formula, system, method, remark, new Zn-O bond length in the product [Å]
hydroxylated wurtzite ZnO(0001) (5.6 bridging OH nm⁻²), "reaction O-H* + ZnMe2 → O-ZnMe* + CH4 (first ligand exchange), A = 1.08 nm² per surface cell", r2SCAN+rVV10, the polar slab has an unscreened field, 1.85